Simulation summary

[B2GP-PLYP-D3(BJ)//ωB97X-D3(BJ)] gas-phase ion-pair formation e⁻ + AuMe2 → AuMe⁺ + CH3⁻ + e⁻ (remark: not checked against measurements): thermochemical onset at 0 K = 10.56 eV
[ωB97X-D3(BJ)] gaseous InMe2(OiPr)⁻, doublet, anion of: isopropoxodimethylindium: shortest In–C bond length (central atom to ligand) = 2.211 Å, maximum In–C distance (central atom to ligand) = 2.224 Å, d(In–O) = 2.106 Å, carbon–indium–carbon angle = 114 deg, smallest carbon–indium–oxygen angle = 102 deg, largest angle subtended at In by C and O = 104 deg
[HSE06 on r2SCAN geometries] amorphous In-Ga-Zn oxide (In:Ga:Zn = 10:1:1), O atom (bonded to 3 In and 1 Zn; 3.81 Å from the defect) at an O vacancy holding two H (charge +2; as one H on metal and a hydroxyl; the missing O was bonded to 3 In; nearest metals In at 1.8 Å, In at 2.3 Å, In at 2.3 Å, In at 3.2 Å and In at 3.6 Å) (remark: such values missed their lab check; a learned potential made the glass): ¹⁷O NMR quadrupolar coupling parameter C_Q = 2.18 MHz
[ωB97X-D3(BJ)] gaseous InHMeCl⁻, doublet, anion of: chlorohydrido(methyl)indium: centre-to-ligand In–H distance = 1.787 Å, d(In–C) = 2.209 Å, d(In–Cl) = 2.503 Å, ∠C–In–Cl = 102 deg, ∠C–In–H = 114 deg, ∠Cl–In–H = 104 deg
[r2SCAN] K at the Σ7 (321)[-111] symmetric tilt grain boundary in fcc Au, one solute atom per 0.95 nm² (remark: this method missed its lab check): solute binding energy at the most stable site relative to a substitutional site in bulk Au, negative if bound = -0.93 eV
[r2SCAN] C49 titanium disilicide (remark: not checked against measurements): a-axis ρ₀λ figure of merit in the constant-mean-free-path approximation = 18.8 ×10⁻¹⁶ Ω m², b-axis ρ₀λ figure of merit in the constant-mean-free-path approximation = 42.3 ×10⁻¹⁶ Ω m², product of bulk resistivity and electron mean free path for current along c, with constant mean free path = 18.1 ×10⁻¹⁶ Ω m², (ρ₀λ)_avg, average over transport directions, constant mean free path = 22.7 ×10⁻¹⁶ Ω m²
[scalar-relativistic r2SCAN] He–Hf pair (neutral atoms, isolated), lowest state found, V(r)/(Z_1Z_2e²/4πε_0r) (remark: not checked against measurements; lacks spin-orbit coupling, which matters here): screening function χ at an internuclear separation of 0.6 Å = 0.0400, screening function χ at an internuclear separation of 0.7 Å = 0.0279, screening function χ at an internuclear separation of 0.8 Å = 0.0200, screening function χ at an internuclear separation of 0.9 Å = 0.0145, screening function χ at an internuclear separation of 1 Å = 0.0105, screening function χ at an internuclear separation of 1.1 Å = 0.00745
[r2SCAN+rVV10] Co(0001) (clean surface), reaction Ru(EtCp)2 → Ru(EtCp)* + EtCp* (Ru(EtCp)2 = bis(ethylcyclopentadienyl)ruthenium) at a full inhibitor layer of acetic acid (bound by AcOH → C2H3O2* + ½ H2; 6.8 per nm²), less one molecule per cell,, 1.47 nm² supercell (remark: not checked against measurements; from a constrained structure, not a true saddle; the inhibitors move aside, over an unknown barrier): transition-state energy relative to the separated reactants = 4.01 eV, reaction barrier from the adsorbed state = 4.39 eV, ETS(inhibited) − ETS(uninhibited), each at its best site = 4.62 eV
[rev-vdW-DF2 on r2SCAN+rVV10 geometries] amorphous hydrogenated carbon (a-C:H) containing 36 at.% hydrogen (C₉₆H₅₄ model), one H2O molecule, at the bottleneck of one cell, ring of 24 C atoms, centered 1.65 Å from the nearest atom of the unperturbed glass, shortest H–C distance 1.77 Å (remark: not checked against measurements; the glass is a bond-switching model; for the intact gas, which may also react with the glass): bottleneck energy of the easiest permeation path through the glass, relative to the permeant in vacuum = 0.74 eV, diffusion energy barrier ΔE_diff (top of the easiest pathway through the glass, with the lowest-energy site as zero) = 1.24 eV
[DD-RSH-CAM] cadmoselite (cadmium selenide), Cᵢ center (remark: a lower state may be missing; a further charge may be stable; this method missed its lab check): lower end of the stable charge-state range = 0.00 e
[ωB97M-V//ωB97X-D3(BJ)] gas-phase dissociation SiH2(NEtMe)⁺ → SiH(NEtMe) + H⁺ (remark: not checked against measurements): ΔE of dissociation at 0 K = 9.37 eV
[r2SCAN] Zr₆CuBi₂ (P6̄2m), r2SCAN lattice parameters and atomic positions: Sharvin conductance per unit area through the (0001) plane = 0.629 ×10¹⁵ S/m², Sharvin conductance per unit area through the (101̄0) plane = 0.201 ×10¹⁵ S/m², Sharvin conductance per unit area through the (112̄0) plane = 0.200 ×10¹⁵ S/m², Sharvin conductance per unit area through the (101̄1) plane = 0.561 ×10¹⁵ S/m²
[one-shot HSE06 on r2SCAN+rVV10 orbitals and geometries] a free-standing (010) film of 6 cation layers cut from polar orthorhombic (Pca21) Hf0.5Zr0.5O2, polar axis c, Hf and Zr in alternate planes, with 2 HCl taken up on each face per 27 Å² cell (remark: not checked against measurements; sensitive to the arrangement of H; the k-mesh can miss a band edge): ionisation energy I (mean of top and bottom faces) = 8.68 eV, mean electron affinity of the two faces = 3.73 eV, theoretical VBM–CBM gap (counting any surface states) = 4.95 eV
[B2GP-PLYP-D3(BJ)//ωB97X-D3(BJ)] gas-phase dissociation Cr(acac)3 → Cr(acac)2 + acac, acac: acetylacetonato (remark: not checked against measurements): bond strength (BDE, 0 K) = 3.38 eV
[ωB97M-V/C-PCM//B3LYP-D4] the aqueous reaction H2O + Si(OH)2(GeH3)2 → Si(OH)3(GeH3) + GeH4, undissociated molecules at 1 mol/L in pure water, no explicit solvent (remark: checked against only a few measurements): reaction free energy at 25 °C = -114.1 kJ mol⁻¹
[BEEF-vdW on rescaled rev-vdW-DF2 geometries] subsurface C_i beneath Co/Si-terminated CoSi(100), C coverage of 1.3 atoms/nm², most favorable site 2.15 to 4.3 Å beneath the surface (remark: the same calculation in rev-vdW-DF2 missed its lab check on pure metals; the clean slab may be magnetic): ΔE_abs of C vs. gas-phase CH₄ − 2 H₂ (negative = exothermic) = 4.87 eV
[r2SCAN] θ-aluminum oxide (C2/m), F_O–V_O complex, most stable geometry for each charge state (remark: not checked against measurements): min eig(Pij), elastic dipole tensor, q = +1, EF − E_VBM = 0 (positive for expansion) = -4.6 eV, intermediate principal double-force moment of the defect (elastic dipole, positive = expansive), charge +1, Fermi level at the top of the valence band = -0.9 eV, largest eigenvalue of the defect force-dipole tensor at charge +1, with the Fermi level at the valence band edge (positive when the defect expands the lattice) = 2.2 eV
[r2SCAN+rVV10] C5Me5H adsorbed on bare Cu(111), coverage 1.14 per nm², intact: shortest H(adsorbate)-Cu(surface) bond length = 2.08 Å, largest C-H bond length change upon adsorption = 0.018 Å, largest C-C bond length change upon adsorption = 0.010 Å
[optB88-vdW//rev-vdW-DF2] formation of solid ruthenium from Ru(CH₂CHCHCH₂)(CO)₃(g) and 3/4 CH₃CH₂OH(g) with evolution of 1/4 CH₂CHCHCH₂(g), 3/4 CH₃CHO(g) and 3 CH₂CO(g) (remark: this method missed its lab check, putting depositions too far uphill): reaction energy from total electronic energies = 3.23 eV, ΔG at 200 °C with each gas at 1 bar = 1.17 eV, ΔG at 300 °C with each gas at 1 bar = 0.80 eV, ΔG at 400 °C with each gas at 1 bar = 0.43 eV
[r2SCAN] wurtzite-type AlN with scandium substituted on 41.7% of the cation sites, (0001) monodomain film, in-plane biaxial strain -1%, a single quasi-random Al₂₈Sc₂₀N₄₈ configuration (remark: not checked against measurements; functionals disagree widely): d33,f along the film normal = 11.09 pm/V
[a collision-limit estimate on r2SCAN-D4//PBE0-D3(BJ)] gas-phase reaction GeH2I2 → GeH2I + I (remark: not checked against measurements): log₁₀ of the upper-bound high-pressure-limit rate coefficient in s⁻¹ at 200 °C = -11.0, log₁₀ of the upper-bound high-pressure-limit rate coefficient in s⁻¹ at 300 °C = -6.2, log₁₀ of the upper-bound high-pressure-limit rate coefficient in s⁻¹ at 400 °C = -2.7
[PBE0-D3(BJ)//ωB97X-D3(BJ)] gas-phase dissociative ionization e⁻ + LaCl3(NHMe2) → LaCl2(NHMe2)⁺ + Cl + 2 e⁻ (remark: not checked against measurements): thermochemical onset at 0 K = 10.59 eV
[scalar-relativistic r2SCAN] Ge–Tc pair (neutral atoms, isolated), lowest state found, V(r)/(Z_1Z_2e²/4πε_0r) (remark: not checked against measurements; r2SCAN's free Tc atom has a configuration that isn't the lowest in CCSD(T)): screening function χ at an internuclear separation of 1 Å = 0.00758, screening function χ at an internuclear separation of 1.1 Å = 0.00532, screening function χ at an internuclear separation of 1.2 Å = 0.00370, screening function χ at an internuclear separation of 1.3 Å = 0.00254, screening function χ at an internuclear separation of 1.4 Å = 0.00166, screening function χ at an internuclear separation of 1.5 Å = 0.00104
[PBEsol with a finer k-mesh on r2SCAN+rVV10 geometries] short-circuited SrRuO₃/BaTiO₃/SrRuO₃ (001) capacitor with a tetragonal P4mm film and RuO₂-terminated electrodes, 17-cation-layer film, BaO termination, biaxial epitaxial strain of -2%, SrRuO₃ (cubic perovskite) strained to the film lattice, abrupt monodomain model (remark: the same calculation in r2SCAN+rVV10 missed its lab check; sensitive to spin; carriers spilled into the film in r2SCAN+rVV10, so barriers and fields reflect a pinned band edge, not the interface; includes any change in the interface's bonding): electron barrier change ΔΦn upon polarization switching (away from the electrode minus toward it) = 1.13 eV